First-principles data

AgCu5Sn2 in Pm, +1.6% uniaxial strain along [001] / DFT (PBE) / near-Fermi-level density of states (DOS, window half-width ≈ 0.2 eV) 0.273 states/eV per atom / energy difference ΔE with respect to the unstrained lattice 0.914 meV/atom / tension-positive uniaxial stress 1.191 GPa
HfGe$_{4}$SiN$_{8}$ in C2/m, #12, -1.5% uniaxial strain along [001] / DFT (PBE) / computed minimum direct band gap 1.037 eV
InGaN$_{2}$ in P3m1, #156, P3m1 order with 38% unlike pairs / PBEsol+D3(BJ) (remark: doubtful: it includes the strain energy of another functional's geometry) / energy difference ΔE with respect to the P3m1 arrangement having 25% dissimilar-atom pairs 0.140 meV/atom
Ba$_{2}$ScTaO$_{6}$ in P4/mmm, #123 / LAK / volume 14.4 Å3/atom
Si2N2O in Cmc21, +2.4% biaxial strain in the (001) plane, other dimensions held / DFT (PBEsol) / mean nearest-neighbour distance 1.686 Å / shortest Si–X distance (X in the first shell) 1.651 Å / first-shell Si bond distance (max.) 1.758 Å
stishovite (SiO$_{2}$) in P4$_{2}$/mnm, #136 / DFT (PBE) / cell parameter a 4.229 Å / unit-cell edge length c 2.689 Å / volumetric mass density 4.148 g/cm3 / mean nearest-neighbour distance 1.773 Å; vs measured: a = 4.179, c = 2.665 Å (stishovite, 298 K, X-ray diffraction), density 4.3 g/cm³ (stishovite, approximate value)
Co2Ge in Pnma, +2% biaxial strain in the (010) plane / DFT (PBEsol) / net magnetic moment μ 0.29 μ_B/atom
AlInN2 in P-4m2 / DFT (PBEsol) / computed minimum direct band gap 0.997 eV; vs measured: Al0.5In0.5N (alloy, wurtzite, P63mc): optical gap 2.56 eV (film, sputtered on sapphire, degenerate n-type 10^20-10^21 cm-3, Burstein-Moss shifted)
BAlPSb in P3m1 / DFT-LDA / computed E$_{g}$ 0.71 eV
cubic perovskite BaZrO$_{3}$ / HSE06@PBE / computed minimum direct band gap 5.291 eV; vs measured: smallest direct gap 5.3 eV (cubic perovskite, Γ-Γ)
CoI$_{2}$, atomically thin sheet, on the lattice of FeI2 / HSE06 hybrid DFT (remark: doubtful: the run may have ended in a false, metastable or unconverged electronic or spin state) / highest spin moment of any atom 1.339 μB
Mg3CdZn2O6 in P3m1 / r2SCAN+D4 / directional harmonic mean hole mass ⟨1/m$_{h}$*⟩⁻¹ 1.276 mₑ
YScTa$_{2}$O$_{8}$ in P2, #3 / DFT (PBEsol) / shortest Ta–X distance (X in the first shell) 1.889 Å / first-shell Ta bond distance (max.) 2.178 Å
ZnSiN$_{2}$ in P$\bar{6}$m2, #187 / PET-MAD-S 1.6 (machine-learned potential) / elastic stiffness coefficient c$_{11}$ 301.3 GPa / elastic stiffness coefficient c$_{12}$ 312.7 GPa / elastic stiffness coefficient c$_{13}$ 13.34 GPa / elastic stiffness coefficient c$_{33}$ 104.6 GPa / elastic stiffness coefficient c$_{44}$ 4.55 GPa
lead-tin yellow type I (Pb$_{2}$SnO$_{4}$) in P4$_{2}$/mbc, #135, at 4 GPa / DFT (PBE) / cell parameter a 8.680 Å / unit-cell edge length c 6.380 Å / volumetric mass density 8.250 g/cm3 / mean nearest-neighbour distance 2.123 Å / shortest Pb–X distance (X in the first shell) 2.223 Å / first-shell Pb bond distance (max.) 2.322 Å; vs measured: Pb2SnO4 (Pb3O4 type, P42/mbc) at ambient pressure: a = 8.72, c = 6.3 Å
In$_{3}$Ag$_{5}$O$_{4}$ in Pm, #6 / DFT (PBEsol) / volumetric mass density 7.570 g/cm3 / mean nearest-neighbour distance 2.114 Å / cell parameter a 4.859 Å / cell length b 6.457 Å / unit-cell edge length c 6.629 Å / angle between the a and c axes of the conventional cell 91.55 °